Simulation summary

1. amorphous Ta2O5 with 4.7 OH per nm², reaction SiMe3(NMe2) → SiMe3* + NMe2* (SiMe3(NMe2) = (dimethylamino)trimethylsilane), 1.27 nm² cell, gas at 10 Pa: transition-state theory on optB88-vdW//r²SCAN+rVV10 (remark: r2SCAN+rVV10 missed its lab check on sticking probabilities; one patch of a glass that a learned potential made; the product can fall back, so it assumes a further step that takes 1 s; the slab has a lower form; with estimated vibrations) log10(r_net / s⁻¹) per site at 150 °C, competing reactions neglected 1.0
2. amorphous HfO2 film surface with an areal OH density of 6.7/nm², reaction O-H* + HfCp(OMe)3 → O-Hf(OMe)3* + CpH (HfCp(OMe)3 = (cyclopentadienyl)trimethoxohafnium) at a full inhibitor layer of aniline (bound by aniline + OH* → C6H6N* + H2O; 4.2 per nm²), 1.19 nm² supercell, gas pressure 10 Pa: transition-state theory on rev-vdW-DF2//r²SCAN+rVV10 (remark: not checked against measurements; from a constrained structure, not a true saddle; one patch of a glass that a learned potential made; the final products' energy is unknown; with estimated vibrations) log10(r_net / s⁻¹) per site at 150 °C, competing reactions neglected -44.6, log10(r_net / s⁻¹) per site at 250 °C, competing reactions neglected -37.5, log10(r_net / s⁻¹) per site at 350 °C, competing reactions neglected -32.6
3. amorphous Si2N2O (1.7 NH2/nm², 3.4 OH/nm², 3.4 NH/nm²), reaction O-H* + MoCl5 → O-MoCl4* + HCl, 1.18 nm² supercell, gas pressure 10 Pa: transition-state theory on rev-vdW-DF2//r²SCAN+rVV10 (remark: this method missed its lab check on sticking probabilities; includes a surface proton's move; its edge-sharing tetrahedra may be unusually reactive; one patch of a glass that a learned potential made; the products lie above the transition state; the saddle may be that of another motion; the slab has a lower form) log10(r_net / s⁻¹) per site at 150 °C, competing reactions neglected 1.6, log10(r_net / s⁻¹) per site at 250 °C, competing reactions neglected 3.8, log10(r_net / s⁻¹) per site at 350 °C, competing reactions neglected 4.1, log10(r_net / s⁻¹) per site at 450 °C, competing reactions neglected 3.9
4. amorphous Si3N4 with surface densities of 4.3 NH2 and 4.3 NH per nm², reaction [C7H5O2]* + Hf(NMe2)4 → NMe2* + [C7H5O2]Hf(NMe2)3 (Hf(NMe2)4 = tetrakis(dimethylamido)hafnium) at a full inhibitor layer of benzoic acid (bound by PhCOOH + NH2* → C7H5O2* + NH3; 4.3 per nm²), less one molecule per cell,, 1.16 nm² supercell, gas pressure 10 Pa: transition-state theory on optB88-vdW//r²SCAN+rVV10 (remark: not checked against measurements; from a constrained structure, not a true saddle; its edge-sharing tetrahedra may be unusually reactive; one patch of a glass that a learned potential made; the final products' energy is unknown; the slab has a lower form; with estimated vibrations) log10(r_net / s⁻¹) per site at 150 °C, competing reactions neglected -49.1, log10(r_net / s⁻¹) per site at 250 °C, competing reactions neglected -41.0, log10(r_net / s⁻¹) per site at 350 °C, competing reactions neglected -35.5
5. amorphous Al2O3 film surface with an areal OH density of 7.2/nm², reaction Mo(CO)6 → Mo(CO)5* + CO at a full inhibitor layer of trimethoxy(phenyl)silane (bound by SiPh(OMe)3 + H* → SiC8H11O2* + CH4O; 1.8 per nm²), less one molecule per cell,, 1.11 nm² supercell, gas pressure 10 Pa: transition-state theory on rev-vdW-DF2//r²SCAN+rVV10 (remark: not checked against measurements; one patch of a glass that a learned potential made; the slab has a lower form; with estimated vibrations) log10(r_net / s⁻¹) per site at 150 °C, competing reactions neglected -7.8, log10(r_net / s⁻¹) per site at 250 °C, competing reactions neglected -6.4, log10(r_net / s⁻¹) per site at 350 °C, competing reactions neglected -5.4
6. bare Cu(111), reaction Ru(tmm)(CO)3 → Ru(tmm)(CO)2* + CO* (Ru(tmm)(CO)3 = tricarbonyl(trimethylenemethane)ruthenium) at a full inhibitor layer of imidazole (bound by imidazole → C3H3N2* + ½ H2; 6.1 per nm²), 1.48 nm² cell, gas at 10 Pa: transition-state theory on rev-vdW-DF2//r²SCAN+rVV10 (remark: not checked against measurements; a higher saddle may lie on the way; a product has no bond to the surface, and might desorb; a surface atom is drawn up, over an unknown barrier; from a constrained structure, not a true saddle; the product can fall back, so it assumes a further step that takes 1 s; with estimated vibrations) log10(r_net / s⁻¹) per site at 150 °C, competing reactions neglected -29.4, log10(r_net / s⁻¹) per site at 250 °C, competing reactions neglected -26.3, log10(r_net / s⁻¹) per site at 350 °C, competing reactions neglected -24.2
7. clean Mo(110), reaction Ru(EtCp)(dmpd) → Ru(EtCp)* + dmpd* (Ru(EtCp)(dmpd) = (2,4-dimethylpentadienyl)(ethylcyclopentadienyl)ruthenium), 1.12 nm² supercell, gas pressure 10 Pa: transition-state theory on rev-vdW-DF2//r²SCAN+rVV10 (remark: this method missed its lab check on sticking probabilities; a higher saddle may lie on the way; crowded by its periodic images; the adsorbed molecule has a nearly broken bond; with estimated vibrations) log10(r_net / s⁻¹) per site at 150 °C, competing reactions neglected 3.3, log10(r_net / s⁻¹) per site at 250 °C, competing reactions neglected 4.1, log10(r_net / s⁻¹) per site at 350 °C, competing reactions neglected 4.1, log10(r_net / s⁻¹) per site at 450 °C, competing reactions neglected 4.1
8. bare TiN(100) surface, reaction Mo(CO)6 → Mo(CO)5* + CO* at a full inhibitor layer of aniline (bound by aniline → C6H6N* + ½ H2; 4.5 per nm²), less one molecule per cell,, 1.78 nm² supercell, gas pressure 10 Pa: transition-state theory on rev-vdW-DF2//r²SCAN+rVV10 (remark: not checked against measurements; its electronic state is in doubt; the product can fall back, so it assumes a further step that takes 1 s; with estimated vibrations) log10(r_net / s⁻¹) per site at 150 °C, competing reactions neglected -22.9, log10(r_net / s⁻¹) per site at 250 °C, competing reactions neglected -21.5, log10(r_net / s⁻¹) per site at 350 °C, competing reactions neglected -20.6
9. Mo native oxide, modeled as a-MoO3 with 4.1 OH/nm², reaction Mo(MeCp)(CO)2(NO) → Mo(CO)2(NO)* + MeCp* (Mo(MeCp)(CO)2(NO) = dicarbonyl(methylcyclopentadienyl)(nitrosyl)molybdenum), 1.46 nm² supercell, gas pressure 10 Pa: transition-state theory on r²SCAN+rVV10 (remark: this method missed its lab check on sticking probabilities; a lower path may exist; a structure isn't fully relaxed; one patch of a glass that a learned potential made; other bonds change too; the saddle may be that of another motion; with estimated vibrations) log10(r_net / s⁻¹) per site at 150 °C, competing reactions neglected -17.2, log10(r_net / s⁻¹) per site at 250 °C, competing reactions neglected -14.4, log10(r_net / s⁻¹) per site at 350 °C, competing reactions neglected -12.5, log10(r_net / s⁻¹) per site at 450 °C, competing reactions neglected -11.2
10. model of the native oxide film on cobalt, wurtzite CoO(0001) with bridging OH at a surface density of 5.7 nm⁻², reaction Ru(tmm)(CO)3 → Ru(tmm)(CO)2* + CO (Ru(tmm)(CO)3 = tricarbonyl(trimethylenemethane)ruthenium) at a full inhibitor layer of 3-hexyne (bound by hexyne + H* → C6H11*; 2.8 per nm²), 1.40 nm² supercell, gas pressure 10 Pa: transition-state theory on rev-vdW-DF2//r²SCAN+rVV10 (remark: not checked against measurements; from a constrained structure, not a true saddle; the final products' energy is unknown; this method nearly closes the oxide's gap; with estimated vibrations) log10(r_net / s⁻¹) per site at 150 °C, competing reactions neglected -47.8, log10(r_net / s⁻¹) per site at 250 °C, competing reactions neglected -38.7, log10(r_net / s⁻¹) per site at 350 °C, competing reactions neglected -32.6
11. native-oxide model for ruthenium consisting of a disordered RuO2 layer on Ru(0001) with 3.8 OH per square nanometre, reaction Mo(NMe2)4 → C8H23MoN4* + H* (by C-H scission; Mo(NMe2)4 = tetrakis(dimethylamido)molybdenum), 1.57 nm² supercell, gas pressure 10 Pa: transition-state theory on r²SCAN+rVV10 (remark: this method missed its lab check on sticking probabilities; a structure isn't fully relaxed; includes a change of the surface's moments; includes a rearrangement of the surface; one patch of a glass that a learned potential made; the product can fall back, so it assumes a further step that takes 1 s; with estimated vibrations) log10(r_net / s⁻¹) per site at 150 °C, competing reactions neglected -2.8, log10(r_net / s⁻¹) per site at 250 °C, competing reactions neglected -2.2, log10(r_net / s⁻¹) per site at 350 °C, competing reactions neglected -1.9, log10(r_net / s⁻¹) per site at 450 °C, competing reactions neglected -1.6
12. clean W(110), reaction MoO2Cl2 → MoOCl2* + O* at a full inhibitor layer of aniline (bound by aniline → C6H6N* + ½ H2; 2.7 per nm²), 1.48 nm² supercell, gas pressure 10 Pa: transition-state theory on r²SCAN+rVV10 (remark: not checked against measurements; a higher saddle may lie on the way; from a constrained structure, not a true saddle; other bonds change too; the product can fall back, so it assumes a further step that takes 1 s; with estimated vibrations) log10(r_net / s⁻¹) per site at 250 °C, competing reactions neglected 4.0, log10(r_net / s⁻¹) per site at 400 °C, competing reactions neglected 3.4, log10(r_net / s⁻¹) per site at 550 °C, competing reactions neglected 2.8
13. amorphous SiO2 film surface with an areal OH density of 4.1/nm², reaction C4H7O2* + H2 → nPrCOOH + H* at a full inhibitor layer of butanoic acid (bound by nPrCOOH + OH* → C4H7O2* + H2O; 3.4 per nm²), 1.45 nm² supercell, gas pressure 10 Pa: transition-state theory on optB88-vdW//r²SCAN+rVV10 (remark: r2SCAN+rVV10 missed its lab check on layers' densities and losses; a lower path may exist; one patch of a glass that a learned potential made; the loss may only thin the layer; the saddle covers only part of the step; the slab has a lower form) log10(r_net / s⁻¹) per site at 150 °C, competing reactions neglected -16.1, log10(r_net / s⁻¹) per site at 250 °C, competing reactions neglected -12.6, log10(r_net / s⁻¹) per site at 350 °C, competing reactions neglected -10.3, log10(r_net / s⁻¹) per site at 450 °C, competing reactions neglected -8.6
14. Si0.5Ge0.5(100), with OH on each dimer's Si and H on its Ge, on alternate sides of the row, reaction O-H* + HfCl4 → O-HfCl3* + HCl at a full inhibitor layer of (dimethylamino)trimethylsilane (bound by SiMe3(NMe2) + H* → SiC3H9* + C2H7N; 3.3 per nm²), less one molecule per cell,, 1.22 nm² cell, gas at 10 Pa: transition-state theory on optB88-vdW//r²SCAN+rVV10 (remark: not checked against measurements; one random arrangement of the alloy; with estimated vibrations) log10(r_net / s⁻¹) per site at 150 °C, competing reactions neglected 3.8, log10(r_net / s⁻¹) per site at 250 °C, competing reactions neglected 3.2, log10(r_net / s⁻¹) per site at 350 °C, competing reactions neglected 2.6
15. clean Ru(0001), reaction Rh(acac)3 → C15H20O6Rh* + H* (by C-H scission; Rh(acac)3 = tris(acetylacetonato)rhodium), 1.57 nm² supercell, gas pressure 10 Pa: transition-state theory on r²SCAN+rVV10 (remark: this method missed its lab check on sticking probabilities; assumes that the H is carried off; crowded by its periodic images; the adsorbed molecule has a nearly broken bond; with estimated vibrations) log10(r_net / s⁻¹) per site at 150 °C, competing reactions neglected 0.7, log10(r_net / s⁻¹) per site at 250 °C, competing reactions neglected 3.0, log10(r_net / s⁻¹) per site at 350 °C, competing reactions neglected 3.9, log10(r_net / s⁻¹) per site at 450 °C, competing reactions neglected 4.0
16. bare C54-TiSi2(001), reaction Hf(NMe2)4 → Hf(NMe2)3* + NMe2* (Hf(NMe2)4 = tetrakis(dimethylamido)hafnium) at a full inhibitor layer of ethanol (bound by EtOH → C2H5O* + H*; 5.1 per nm²), less one molecule per cell,, 1.57 nm² cell, gas at 10 Pa: transition-state theory on rev-vdW-DF2//r²SCAN+rVV10 (remark: not checked against measurements; a lower path may exist; from a constrained structure, not a true saddle; the product can fall back, so it assumes a further step that takes 1 s; the slab has a lower form; with estimated vibrations) log10(r_net / s⁻¹) per site at 150 °C, competing reactions neglected -26.8, log10(r_net / s⁻¹) per site at 250 °C, competing reactions neglected -25.3, log10(r_net / s⁻¹) per site at 350 °C, competing reactions neglected -24.2
17. bare NiAl(110) surface, reaction Ru(EtCp)2 → C14H17Ru* + H* (by C-H scission; Ru(EtCp)2 = bis(ethylcyclopentadienyl)ruthenium) at a full inhibitor layer of butanethiol (bound by BuSH → C4H9S* + ½ H2; 6.5 per nm²), less one molecule per cell,, 0.92 nm² supercell, gas pressure 10 Pa: transition-state theory on optB88-vdW//r²SCAN+rVV10 (remark: not checked against measurements; a higher saddle may lie on the way; a lower path may exist; assumes that the H is carried off; the reference layer relaxed to a lower form; with estimated vibrations) log10(r_net / s⁻¹) per site at 150 °C, competing reactions neglected -35.4, log10(r_net / s⁻¹) per site at 250 °C, competing reactions neglected -28.7, log10(r_net / s⁻¹) per site at 350 °C, competing reactions neglected -24.1